Simulation summary

We ran transition-state theory on rev-vdW-DF2//r2SCAN+rVV10 on the reaction Mo(CO)6 → Mo(CO)5* + CO at a full inhibitor layer of octylphosphonic acid (bound by OctPO3H2 + NH2* → PC8H18O3* + NH3; 4.3 per nm²) on amorphous Si3N4 with 4.3×10¹⁴ cm⁻² NH2 and 4.3×10¹⁴ cm⁻² NH (10 Pa gas pressure, 1.16 nm² cell) (remark: not checked against measurements; from a constrained structure, not a true saddle; its edge-sharing tetrahedra may be unusually reactive; one patch of a glass that a learned potential made; other bonds change too; the final products' energy is unknown; the slab has a lower form; with estimated vibrations) and found that its log10 of the net turnover frequency in s⁻¹ at 150 °C, neglecting competing reactions is -103.0, its log10 of the net turnover frequency in s⁻¹ at 250 °C, neglecting competing reactions is -83.4 and its log10 of the net turnover frequency in s⁻¹ at 350 °C, neglecting competing reactions is -70.1.
We ran r2SCAN+rVV10 on the reaction MoO2(acac)2 → MoO2(acac)* + acac* (MoO2(acac)2 = bis(acetylacetonato)dioxomolybdenum) on clean platinum (111) surface (1.67 nm² surface unit cell) (remark: a structure isn't fully relaxed; the saddle covers only part of the step) and found that its shorter of the two scissile molybdenum–oxygen bond distances at the transition state is 2.40 Å, its molybdenum–oxygen distance in the transition state for the longer of the two such bonds broken in the reaction is 4.58 Å and its lower bound on the imaginary frequency of the transition state is 99 1/cm.
When the reaction O-H* + MoO2Cl2 → O-MoO2Cl* + HCl at a full inhibitor layer of butylsilane (bound by SiH3(nBu) + H* → SiC4H11* + H2; 2.7 per nm²) on a-Al2O3 (7.2 OH/nm²) (10 Pa gas pressure, 1.11 nm² cell) is calculated with transition-state theory on r2SCAN+rVV10 (remark: not checked against measurements; one patch of a glass that a learned potential made; the slab has a lower form; with estimated vibrations), the log10[k_des(product) (s⁻¹)] at 400 °C is 12.6 and the decadic logarithm of the reaction probability per incident molecule at 400 °C is -2.0.
When the reaction O-H* + Co(iPr-amd)2 → O-Co(iPr-amd)* + HiPr-amd (Co(iPr-amd)2 = bis(N,N'-diisopropylacetamidinato)cobalt) on SiOCH model surface of methylated a-SiO2 (2.8 Si-CH3/nm², 1.4 OH/nm²) (10 Pa gas pressure, 1.45 nm² cell) is calculated with transition-state theory on optB88-vdW//r2SCAN+rVV10 (remark: not checked against measurements; one patch of a glass that a learned potential made; the slab may have a lower form), the Arrhenius desorption energy E_des of the gaseous product, T = 250 °C is 1.17 eV and the log10[k_des(product) (s⁻¹)] at 250 °C is 8.2.